Relaxed structures from a DFT study of Cu on Ga's site at the threading mixed (a+c) dislocation in GaN (P63mc)

They can include metastable forms and reference structures, such as a clean host or a free molecule. Learned potentials proposed many of the starting structures, and made any amorphous part.

The defect in the dipole's cell (CuGa335N336, charge -2), relaxed in r2SCAN:
672
Lattice="19.2073 -19.3712 2.4399 18.9034 19.3712 -3.2153 0 0 10.3674" pbc="T T T"
N 21.716 9.216 -1.767
N 16.98 11.987 -1.842
N 23.347 11.996 -1.78
N 20.185 11.984 -1.737
N 15.55 14.829 -1.717
Ga 13.689 10.173 -1.553
N 18.761 14.769 -1.615
N 21.941 14.763 -1.612
Ga 28.044 7.449 -1.504
Ga 15.3 7.298 -1.378
Ga 26.453 10.163 -1.365
N 20.641 17.537 -1.401
N 17.466 17.571 -1.395
Ga 16.9 10.12 -1.262
Ga 15.356 12.942 -1.281
Ga 24.914 7.425 -1.2
Ga 23.303 10.159 -1.17
Ga 24.944 12.916 -1.173
Ga 26.62 4.716 -1.132
Ga 18.549 7.352 -1.136
Ga 21.758 7.389 -1.082
Ga 20.119 10.134 -1.135
Ga 18.583 12.899 -1.1
Ga 21.782 12.908 -1.07
Ga 20.334 4.614 -0.917
Ga 23.509 4.648 -0.945
Ga 17.169 15.692 -0.941
Ga 20.373 15.672 -0.906
Ga 28.589 2.081 -0.813
Ga 25.456 1.91 -0.715
Ga 19.083 18.449 -0.681
Ga 35.35 0.992 -0.598
Ga 32.198 1.274 -0.615
Ga 19.138 1.826 -0.632
Ga 22.3 1.865 -0.648
Ga 30.332 -0.529 -0.526
Ga 24.226 -0.895 -0.358
Ga 27.375 -0.822 -0.387
N 32.568 4.789 -0.359
N 7.079 4.639 -0.277
Ga 12.849 0.542 -0.127
Ga 34.168 3.787 -0.102
N 10.355 4.574 -0.111
N 8.858 7.388 -0.069
Ga 9.883 0.844 0.036
Ga 6.735 0.914 0.049
Ga 29.621 -3.614 0.123
Ga 3.572 0.921 0.068
N 10.52 10.185 0.078
N 31.485 -4.396 0.201
N 12.121 7.317 0.219
Ga 16.791 -3.796 0.315
Ga 5.445 3.697 0.27
Ga 8.656 3.668 0.335
N 29.559 4.796 0.271
N 13.728 4.404 0.414
N 27.983 7.471 0.436
N 13.73 10.169 0.422
Ga 7.21 6.471 0.452
Ga 11.928 3.582 0.561
Ga 10.429 6.42 0.638
N 15.332 7.282 0.595
N 26.409 10.185 0.58
Ga 31.326 -6.28 0.696
N 12.205 -4.77 0.732
Ga 31.191 4.058 0.726
N 24.892 7.421 0.746
N 16.923 10.124 0.704
N 15.382 12.965 0.687
Ga 15.399 -6.585 0.837
N 26.593 4.693 0.809
N 18.567 7.333 0.827
N 20.12 10.137 0.822
N 23.282 10.169 0.78
N 24.9 12.947 0.776
N 10.646 -7.435 0.891
N 17.124 4.506 0.925
Ga 29.609 6.598 0.89
N 21.76 7.378 0.872
Ga 12.082 9.213 0.861
N 18.581 12.918 0.86
N 21.757 12.93 0.883
N 20.358 4.584 1.043
N 23.518 4.627 1.006
Ga 13.674 6.298 1.021
N 17.14 15.725 1.018
N 20.335 15.706 1.049
Ga 13.846 -9.269 1.079
N 33.502 -1.645 1.063
N 28.637 2.007 1.14
Ga 28.021 9.272 1.066
Ga 13.684 12.062 1.083
N 7.556 -7.386 1.245
Ga 13.847 -4.058 1.19
Ga 33.099 -3.569 1.228
N 25.482 1.88 1.243
Ga 15.274 9.183 1.196
Ga 12.279 -6.582 1.341
N 9.23 -4.665 1.275
N 32.222 1.356 1.326
N 16.003 1.642 1.348
N 19.16 1.783 1.327
N 22.323 1.837 1.309
Ga 26.503 6.531 1.314
Ga 24.88 9.25 1.347
N 19.042 18.493 1.274
N 30.304 -0.541 1.407
N 35.358 1.032 1.363
Ga 28.196 3.832 1.402
Ga 16.95 6.405 1.405
Ga 18.508 9.205 1.414
Ga 16.928 11.99 1.377
Ga 15.416 14.812 1.449
Ga 10.695 -9.24 1.506
N 6.169 -4.607 1.509
Ga 20.188 6.453 1.549
Ga 23.37 6.481 1.518
Ga 21.717 9.228 1.463
Ga 20.158 11.98 1.489
Ga 23.343 11.993 1.454
N 11.201 -1.985 1.567
N 21.071 -0.962 1.644
N 24.23 -0.922 1.597
N 27.36 -0.85 1.56
Ga 15.589 3.519 1.577
Ga 18.704 14.747 1.6
Ga 21.908 14.748 1.615
N 8.061 -1.849 1.693
N 14.758 -1.365 1.702
N 17.895 -1.054 1.715
Ga 18.804 3.656 1.738
Ga 25.135 3.733 1.669
Ga 9.167 -6.504 1.788
N 4.903 -1.831 1.776
Ga 35.139 -0.862 1.797
N 12.829 0.57 1.803
Ga 21.994 3.699 1.759
N 34.143 3.872 1.832
Ga 17.417 17.531 1.827
Ga 20.599 17.514 1.824
Ga 10.834 -3.822 1.856
N 23.015 -3.711 1.914
N 26.213 -3.677 1.914
Ga 32.118 -0.594 1.899
N 19.863 -3.747 2.007
N 3.596 0.943 2.023
N 6.758 0.94 2.004
N 9.896 0.882 1.987
Ga 23.964 0.948 2.02
Ga 27.144 1.025 1.955
Ga 30.333 1.416 2.004
N 23.07 -14.725 2.131
N 24.809 -6.465 2.139
Ga 7.771 -3.708 2.145
N 29.484 -3.577 2.085
Ga 17.664 0.835 2.096
Ga 20.801 0.912 2.063
Ga 33.837 2.014 2.142
N 19.904 -14.716 2.204
N 24.825 -11.972 2.248
N 23.265 -9.227 2.25
N 21.616 -6.488 2.174
Ga 14.652 0.582 2.246
N 5.468 3.717 2.228
N 21.629 -11.979 2.272
N 26.482 -9.206 2.3
N 28.054 -6.425 2.265
N 16.766 -3.879 2.251
Ga 4.639 -3.69 2.272
Ga 25.877 -1.799 2.327
Ga 29.036 -1.694 2.278
N 8.684 3.698 2.297
N 16.786 -14.65 2.4
N 18.475 -11.965 2.44
N 20.09 -9.246 2.357
N 18.47 -6.536 2.369
Ga 19.551 -1.881 2.426
Ga 22.712 -1.84 2.355
Ga 12.876 -1.394 2.406
Ga 9.706 -1.001 2.391
N 7.227 6.482 2.412
Ga 19.612 -18.448 2.549
Ga 16.389 -2.032 2.529
Ga 3.349 -0.924 2.509
Ga 6.522 -0.929 2.463
N 11.957 3.597 2.517
N 31.072 3.789 2.545
N 16.937 -9.253 2.624
Ga 24.66 -4.585 2.624
N 10.463 6.431 2.605
Ga 21.477 -15.683 2.737
N 31.351 -6.36 2.664
Ga 21.486 -4.621 2.67
Ga 27.903 -4.51 2.701
Ga 11.561 1.705 2.716
Ga 8.384 1.821 2.731
Ga 5.211 1.851 2.722
N 15.336 -11.931 2.764
Ga 23.239 -7.369 2.825
N 15.339 -6.557 2.775
Ga 2.042 1.845 2.751
N 29.545 6.548 2.828
N 12.117 9.2 2.834
Ga 18.34 -15.671 2.855
Ga 20.064 -12.917 2.949
Ga 23.223 -12.906 2.855
Ga 21.698 -10.151 2.935
Ga 24.876 -10.123 2.9
Ga 20.089 -7.408 2.944
Ga 26.447 -7.325 2.868
Ga 18.385 -4.681 2.851
Ga 7.097 4.615 2.945
Ga 32.676 4.694 2.886
Ga 28.085 -10.112 3.023
N 13.787 -9.237 3.019
N 13.726 -3.778 3.008
N 13.736 6.3 3
N 27.971 9.247 3.007
N 13.721 12.085 3.047
Ga 18.553 -10.161 3.122
Ga 29.685 -7.282 3.113
Ga 10.36 4.539 3.102
Ga 8.847 7.383 3.149
Ga 16.939 -12.884 3.19
N 12.204 -11.891 3.21
Ga 16.969 -7.438 3.237
N 33.104 -3.549 3.22
N 15.31 9.178 3.166
N 12.215 -6.525 3.28
Ga 15.318 -4.719 3.331
Ga 31.292 -4.461 3.267
N 28.096 3.751 3.338
N 26.447 6.493 3.257
N 24.854 9.236 3.293
Ga 10.479 10.206 3.299
N 16.963 12.003 3.343
N 10.638 -9.204 3.447
N 16.979 6.383 3.371
Ga 12.08 7.315 3.429
N 18.528 9.198 3.375
N 21.714 9.217 3.416
N 20.179 11.987 3.446
N 23.344 11.997 3.404
N 15.499 14.869 3.439
Ga 15.414 -10.142 3.456
N 15.538 3.523 3.519
Ga 29.7 4.746 3.517
N 20.179 6.43 3.506
N 23.336 6.453 3.468
Ga 13.83 -12.804 3.609
N 25.063 3.688 3.615
Ga 13.765 4.431 3.649
Ga 13.674 10.197 3.633
N 18.751 14.771 3.56
N 21.936 14.764 3.569
Ga 13.841 -7.444 3.677
N 9.107 -6.462 3.731
N 35.089 -0.829 3.748
N 18.763 3.624 3.696
N 21.941 3.659 3.713
Ga 28.043 7.449 3.68
N 10.737 -3.739 3.791
N 32.08 -0.58 3.835
Ga 15.296 7.306 3.805
Ga 26.453 10.163 3.819
N 20.636 17.539 3.78
N 17.457 17.579 3.787
Ga 12.266 -10.108 3.878
N 27.065 0.986 3.912
N 30.277 1.346 3.942
Ga 16.892 10.13 3.92
Ga 15.333 12.971 3.897
Ga 12.353 -4.726 3.978
N 17.612 0.792 4.046
N 20.74 0.864 4.016
N 23.89 0.9 3.975
Ga 18.546 7.356 4.047
Ga 24.913 7.425 3.984
Ga 20.116 10.136 4.047
Ga 23.301 10.16 4.013
Ga 24.942 12.916 4.011
Ga 10.71 -7.417 4.136
N 7.705 -3.659 4.09
N 33.833 2.089 4.089
Ga 17.081 4.562 4.137
Ga 26.618 4.716 4.05
Ga 21.757 7.391 4.101
Ga 18.577 12.903 4.084
Ga 21.779 12.909 4.113
N 4.588 -3.651 4.223
N 28.932 -1.739 4.222
N 14.613 0.552 4.18
Ga 23.507 4.649 4.238
Ga 17.173 15.701 4.235
N 22.641 -1.891 4.308
N 25.798 -1.849 4.279
Ga 33.422 -1.799 4.261
N 12.821 -1.324 4.342
Ga 20.332 4.616 4.266
Ga 20.371 15.673 4.274
N 19.489 -1.937 4.381
N 9.647 -0.951 4.351
N 6.466 -0.883 4.419
Ga 28.583 2.079 4.37
N 19.632 -18.42 4.506
Ga 7.579 -7.387 4.485
Ga 9.257 -4.691 4.519
N 16.381 -2.112 4.479
N 3.3 -0.882 4.464
Ga 22.294 1.867 4.536
Ga 25.447 1.914 4.466
Ga 19.081 18.452 4.504
N 21.413 -4.667 4.62
N 24.585 -4.629 4.578
N 27.79 -4.582 4.641
Ga 35.319 0.959 4.577
Ga 32.189 1.246 4.572
Ga 15.981 1.721 4.569
Ga 19.134 1.827 4.551
N 21.494 -15.662 4.69
Ga 6.157 -4.622 4.744
Ga 30.294 -0.54 4.666
N 11.498 1.784 4.674
N 1.995 1.887 4.705
N 5.168 1.89 4.678
N 8.345 1.866 4.688
N 18.344 -15.641 4.805
N 23.228 -12.895 4.809
N 23.2 -7.394 4.779
N 26.419 -7.359 4.83
N 18.298 -4.741 4.796
Ga 11.149 -2.07 4.801
Ga 24.205 -0.892 4.828
Ga 27.333 -0.81 4.795
N 32.569 4.787 4.824
N 20.054 -12.903 4.899
N 21.675 -10.154 4.885
N 24.87 -10.13 4.858
N 20.034 -7.432 4.891
Ga 8.027 -1.882 4.919
Ga 14.73 -1.28 4.939
Ga 17.876 -0.992 4.937
Ga 21.048 -0.925 4.871
N 7.078 4.638 4.907
N 28.097 -10.127 4.987
Ga 4.868 -1.853 5.004
N 16.91 -12.86 5.131
N 18.514 -10.162 5.067
N 29.679 -7.32 5.077
N 31.05 -4.464 5.127
Ga 22.985 -3.68 5.143
Ga 12.847 0.542 5.057
Ga 34.164 3.774 5.079
N 10.354 4.575 5.073
N 8.857 7.39 5.116
N 16.896 -7.469 5.18
Ga 19.848 -3.709 5.241
Ga 26.165 -3.647 5.155
Ga 9.881 0.844 5.219
Ga 6.732 0.914 5.233
Ga 18.088 -17.508 5.268
N 15.195 -4.811 5.268
Ga 29.35 -3.559 5.29
Ga 3.565 0.919 5.251
N 10.516 10.194 5.27
Ga 19.951 -14.757 5.439
Ga 23.103 -14.752 5.36
N 15.359 -10.155 5.397
Ga 21.616 -6.461 5.406
Ga 24.79 -6.432 5.365
N 12.121 7.32 5.403
N 13.768 -12.831 5.548
Ga 21.659 -11.991 5.505
Ga 24.836 -11.977 5.475
Ga 23.272 -9.216 5.479
Ga 26.47 -9.191 5.523
Ga 28.009 -6.373 5.486
Ga 16.786 -3.796 5.499
Ga 5.443 3.697 5.454
Ga 8.655 3.669 5.518
N 29.56 4.8 5.454
Ga 16.857 -14.709 5.64
Ga 20.118 -9.239 5.594
N 13.765 -7.477 5.617
Ga 18.492 -6.508 5.61
N 13.726 4.405 5.597
Ga 7.21 6.472 5.636
N 27.984 7.473 5.62
N 13.742 10.164 5.604
Ga 18.526 -11.987 5.679
Ga 11.927 3.583 5.745
N 12.204 -10.132 5.817
Ga 10.429 6.422 5.821
N 15.334 7.279 5.778
N 26.41 10.185 5.763
Ga 16.986 -9.265 5.866
Ga 31.233 -6.228 5.904
N 12.204 -4.77 5.916
Ga 31.191 4.058 5.908
N 24.892 7.422 5.93
N 16.928 10.12 5.886
N 15.415 12.98 5.867
Ga 15.404 -11.969 6.005
Ga 15.397 -6.585 6.02
N 26.59 4.698 5.992
N 18.567 7.331 6.01
Ga 12.084 9.222 6.039
N 20.123 10.134 6.005
N 23.283 10.168 5.963
N 18.597 12.917 6.044
N 24.904 12.947 5.959
N 10.645 -7.435 6.075
N 17.123 4.505 6.108
Ga 29.61 6.6 6.073
N 21.76 7.378 6.055
N 21.765 12.929 6.067
N 33.472 -1.667 6.229
N 20.356 4.584 6.226
N 23.514 4.631 6.189
Ga 13.674 6.299 6.204
Ga 13.694 12.07 6.239
N 17.24 15.739 6.194
N 20.371 15.709 6.23
Ga 13.845 -9.269 6.263
N 28.63 2.021 6.32
Ga 28.022 9.272 6.25
N 7.554 -7.385 6.428
Ga 13.845 -4.057 6.375
N 25.468 1.895 6.423
Ga 15.278 9.18 6.377
Ga 12.273 -11.933 6.452
Ga 12.278 -6.582 6.524
N 9.229 -4.665 6.459
N 35.351 1.036 6.535
N 32.222 1.359 6.508
N 16.002 1.642 6.531
N 19.157 1.783 6.51
N 22.317 1.839 6.493
Ga 26.503 6.535 6.497
Ga 24.882 9.25 6.531
N 19.07 18.502 6.458
N 30.278 -0.507 6.592
Ga 28.194 3.843 6.583
Ga 16.95 6.403 6.588
Ga 18.512 9.201 6.597
Ga 21.719 9.226 6.646
Ga 16.943 11.982 6.556
Ga 23.347 11.991 6.637
Ga 10.694 -9.24 6.69
N 6.167 -4.606 6.692
Ga 33.213 -3.527 6.725
N 27.313 -0.798 6.736
Ga 20.188 6.453 6.732
Ga 23.37 6.483 6.702
Ga 20.168 11.975 6.672
Ga 15.583 14.803 6.698
N 11.2 -1.984 6.751
N 21.062 -0.962 6.828
N 24.212 -0.916 6.781
Ga 15.59 3.519 6.762
Ga 18.761 14.745 6.79
Ga 21.929 14.746 6.8
N 8.06 -1.849 6.876
N 14.756 -1.366 6.885
N 17.891 -1.054 6.899
Ga 18.803 3.656 6.922
Ga 21.992 3.7 6.943
Ga 25.129 3.742 6.853
Ga 9.167 -6.504 6.971
Ga 10.833 -3.822 7.039
N 4.9 -1.83 6.959
Ga 35.13 -0.853 6.97
N 12.828 0.57 6.987
N 34.143 3.872 7.014
Ga 17.453 17.543 7.01
Ga 20.618 17.515 7.008
N 22.988 -3.711 7.098
N 26.145 -3.67 7.107
N 29.219 -3.437 7.133
Ga 32.093 -0.599 7.079
Ga 27.127 1.054 7.14
N 18.04 -17.46 7.221
N 19.852 -3.748 7.191
N 3.595 0.944 7.206
N 6.757 0.94 7.187
N 9.895 0.882 7.171
Ga 20.798 0.912 7.247
Ga 23.958 0.952 7.204
Ga 30.331 1.433 7.185
N 23.067 -14.726 7.315
N 24.798 -6.466 7.323
Ga 7.77 -3.707 7.328
Ga 17.662 0.835 7.28
Ga 33.836 2.014 7.327
N 19.898 -14.722 7.388
N 24.824 -11.972 7.433
N 23.262 -9.23 7.434
N 21.611 -6.49 7.358
N 16.761 -3.88 7.436
Ga 14.651 0.581 7.43
N 5.468 3.719 7.412
N 21.627 -11.983 7.456
N 20.088 -9.248 7.541
N 26.48 -9.203 7.485
N 28.043 -6.399 7.455
Ga 4.637 -3.69 7.454
Ga 22.704 -1.84 7.54
Ga 25.866 -1.793 7.505
Ga 28.986 -1.645 7.462
N 8.684 3.699 7.481
N 16.781 -14.657 7.583
N 18.473 -11.969 7.624
N 18.467 -6.538 7.553
Ga 19.546 -1.881 7.611
Ga 12.875 -1.394 7.59
Ga 9.705 -1.001 7.575
Ga 6.521 -0.929 7.646
N 7.23 6.487 7.596
Ga 19.6 -18.455 7.732
Ga 16.386 -2.033 7.713
Ga 3.347 -0.923 7.692
N 11.956 3.597 7.7
N 31.072 3.791 7.726
N 16.936 -9.255 7.808
N 31.356 -6.378 7.848
Ga 24.631 -4.585 7.812
N 10.464 6.431 7.788
Ga 21.473 -15.686 7.92
N 15.336 -11.933 7.948
Ga 21.472 -4.623 7.855
Ga 27.901 -4.476 7.894
Ga 11.56 1.705 7.9
Ga 2.041 1.846 7.934
Ga 8.384 1.822 7.914
Ga 5.21 1.852 7.906
Ga 18.332 -15.682 8.037
Ga 23.222 -12.907 8.039
Ga 23.234 -7.372 8.008
Ga 26.448 -7.317 8.046
N 15.338 -6.559 7.959
Ga 18.38 -4.683 8.036
N 29.545 6.548 8.012
N 12.126 9.196 8.015
Ga 20.061 -12.921 8.133
Ga 21.696 -10.154 8.118
Ga 24.876 -10.122 8.084
Ga 20.085 -7.411 8.128
Ga 7.098 4.618 8.128
Ga 32.677 4.694 8.069
Ga 28.087 -10.105 8.206
N 13.788 -9.238 8.203
N 13.726 -3.779 8.193
N 13.738 6.298 8.183
N 27.972 9.247 8.191
N 13.763 12.044 8.222
Ga 18.551 -10.164 8.306
Ga 29.704 -7.243 8.291
Ga 10.359 4.54 8.285
Ga 8.851 7.389 8.332
Ga 16.937 -12.889 8.373
N 12.206 -11.892 8.393
Ga 16.968 -7.44 8.421
N 26.448 6.494 8.441
N 15.322 9.164 8.35
N 12.216 -6.526 8.464
Ga 15.316 -4.721 8.515
Cu 31.924 -4.596 8.529
N 28.097 3.754 8.521
N 24.855 9.235 8.477
Ga 10.498 10.212 8.475
Ga 15.414 -10.144 8.64
N 10.639 -9.205 8.631
N 33.433 -3.372 8.616
N 16.982 6.378 8.555
Ga 12.081 7.312 8.611
N 18.535 9.192 8.559
N 15.539 3.521 8.704
Ga 29.701 4.746 8.701
N 20.182 6.427 8.69
N 23.338 6.451 8.653
Ga 13.831 -12.807 8.792
N 25.066 3.687 8.801
Ga 13.766 4.429 8.833
Ga 13.841 -7.445 8.861
N 9.109 -6.462 8.915
N 35.164 -0.764 8.922
N 18.765 3.622 8.881
N 21.944 3.658 8.897
N 10.739 -3.739 8.974
N 32.116 -0.544 9.01
Ga 12.267 -10.109 9.062
N 27.077 0.986 9.103
N 30.288 1.362 9.128
Ga 12.353 -4.727 9.161
N 17.615 0.792 9.23
N 20.745 0.863 9.201
N 23.898 0.899 9.16
Ga 10.711 -7.417 9.319
N 7.71 -3.658 9.274
N 33.849 2.105 9.278
Ga 17.084 4.559 9.322
N 4.601 -3.65 9.405
N 28.989 -1.744 9.432
N 14.615 0.551 9.363
N 22.657 -1.89 9.495
N 25.831 -1.845 9.466
Ga 33.524 -1.666 9.487
N 12.823 -1.324 9.526
N 9.65 -0.951 9.534
N 19.496 -1.936 9.565
N 3.313 -0.879 9.646
N 6.471 -0.883 9.602
N 19.63 -18.418 9.689
Ga 7.581 -7.387 9.669
Ga 9.26 -4.691 9.703
N 16.385 -2.112 9.664
N 21.432 -4.663 9.807
N 24.634 -4.62 9.773
Ga 15.984 1.719 9.753
N 21.494 -15.661 9.874
Ga 6.165 -4.623 9.928
N 27.95 -4.549 9.879
N 11.5 1.784 9.857
N 2.005 1.891 9.888
N 5.172 1.891 9.861
N 8.347 1.866 9.871
N 18.343 -15.641 9.986
N 23.23 -12.892 9.993
N 24.877 -10.123 10.042
N 23.212 -7.388 9.964
N 26.445 -7.344 10.012
N 18.306 -4.739 9.981
Ga 11.151 -2.071 9.985
N 20.055 -12.902 10.082
N 21.679 -10.152 10.069
N 20.039 -7.429 10.075
Ga 8.031 -1.882 10.103
Ga 14.733 -1.281 10.123
Ga 17.881 -0.992 10.121
Ga 21.058 -0.926 10.055
N 28.109 -10.114 10.173
Ga 4.876 -1.852 10.188
N 16.911 -12.859 10.315
N 18.516 -10.161 10.251
N 29.736 -7.288 10.27
Ga 23.012 -3.679 10.326
Ga 26.24 -3.639 10.325
Ga 18.085 -17.507 10.448
N 16.899 -7.468 10.363
Ga 19.859 -3.708 10.424
Ga 23.104 -14.75 10.544
Ga 24.807 -6.429 10.549
N 15.199 -4.81 10.453
Ga 19.951 -14.756 10.622
N 15.36 -10.155 10.581
Ga 21.624 -6.46 10.59
N 13.769 -12.831 10.732
Ga 21.66 -11.99 10.689
Ga 24.839 -11.973 10.658
Ga 23.277 -9.212 10.663
Ga 26.478 -9.183 10.706
Ga 28.044 -6.375 10.671
Ga 16.856 -14.709 10.823
Ga 20.12 -9.237 10.778
N 13.766 -7.477 10.801
Ga 18.496 -6.508 10.793
Ga 18.527 -11.987 10.863
N 12.205 -10.132 11.001
Ga 16.987 -9.264 11.049
Ga 15.405 -11.969 11.189
Ga 12.274 -11.932 11.636
N 18.061 -17.44 12.403
